1. Zr2TaTe6 (space group C2/m): r2SCAN+rVV10 average Bader volume of Zr 14.9 Å^3, average Bader volume of Ta 16.2 Å^3, average Bader volume of Te 36.7 Å^3
2. InZrS2 (space group R-3m): r2SCAN+rVV10 imaginary part of the interband dielectric function at 0.5 eV 15, imaginary part of the interband dielectric function at 0.75 eV 17, imaginary part of the interband dielectric function at 1 eV 22, imaginary part of the interband dielectric function at 1.25 eV 9.7, imaginary part of the interband dielectric function at 1.5 eV 5.1, imaginary part of the interband dielectric function at 2 eV 3.2
3. LaInB12 (space group Fm-3m): r²SCAN ΔEf -0.2 eV per atom
4. K2CaZnP2 (space group Ibam): r2SCAN+rVV10 shifted to the HSE06 gap n (E ∥ a, λ = 589 nm) 3.00, RI at 589 nm (along b) 2.78, refractive index for 589 nm light polarised parallel to the c-axis 3.01